DFT results

Compound & Space group & Case & Functional & Remark & Substitutional energy [eV] \\
\hline
rhombohedral VInB$_{2}$O$_{6}$ & R-3 & lead substituting for vanadium ($\mathrm{Pb_{V}}$), 1 out of 4 & revPBE & doubtful: it includes the strain energy of another functional's geometry & 3.70 \\
monoclinic zinc sulfide (ZnS) & Cm & iodine substituting for sulfur (IS) (site 4 of 5), 1 out of 15 & PBEsol & doubtful: it includes the strain energy of another functional's geometry & 2.58 \\
orthorhombic manganese iron nickel boride (MnFe$_{2}$NiB$_{2}$) & Fmm2 & copper substituting for manganese (CuMn), 1 out of 6 & optB88-vdW & doubtful: it includes the strain energy of another functional's geometry & 1.07 \\
monoclinic SiGe & Cm & indium substituting for silicon (InSi) (site 4 of 5), 1 out of 15 & PW91 & doubtful: it includes the strain energy of another functional's geometry & 0.84 \\
triclinic GeSi$_{7}$ & P1 & cobalt substituting for silicon (CoSi) (site 3 of 7), 1 out of 28 & PBEsol & - & 1.46 \\
ScVSe2Te2 & P-6m2 & Sb dopant on a Se site, 1 in 8 & PBE+D3(BJ) & - & 1.43 \\
GaAlBi2 & P1 & As substituting for Bi (site 6 of 6), 1 in 12 & PBE+D3(BJ) & doubtful: it includes the strain energy of another functional's geometry & -0.77 \\
kesterite Cu$_{2}$ZnSiSe$_{4}$ & - & bismuth substituting for silicon (BiSi), 1 out of 4 & WC & doubtful: it includes the strain energy of another functional's geometry & 1.41 \\
Al2AsSb & P-4m2 & Ge substituting for As, 1 in 8 & r2SCAN & doubtful: it includes the strain energy of another functional's geometry & 1.73 \\
triclinic SiGe$_{3}$N$_{4}$O$_{2}$ & P1 & sulfur substituting for nitrogen (SN) (site 2 of 4), 1 out of 12 & LDA & doubtful: it includes the strain energy of another functional's geometry & 3.16 \\
cubic intermetallic Li$_{2}$AuGa & F-43m & silicon substituting for gallium (SiGa), 1 out of 8 & r2SCAN & - & 0.17 \\
diamond cubic Si & Fd-3m & Bi substituting for Si, 1 in 32 & LDA & doubtful: it includes the strain energy of another functional's geometry & 1.44 \\
monoclinic titanium platinum silicide (TiPtSi$_{2}$) & Pm & gold substituting for platinum (AuPt) (site 2 of 4), 1 out of 8 & r2SCAN & doubtful: it includes the strain energy of another functional's geometry & 1.53 \\
orthorhombic niobium molybdenum sulfide (NbMo$_{3}$S$_{8}$) & Pmm2 & aluminum substituting for molybdenum (AlMo) (site 1 of 3), 1 out of 6 & PBE+D3(BJ) & - & 3.14 \\
In3Al2As5 & Cm & P substituting for As (site 2 of 5), 1 in 15 & r2SCAN & - & -0.03 \\
Ti$_{5}$Al$_{2}$C$_{3}$ MAX phase & - & niobium substituting for titanium (NbTi) (site 1 of 3), 1 out of 20 & PET-OMat-S (machine-learned potential) & - & 0.39 \\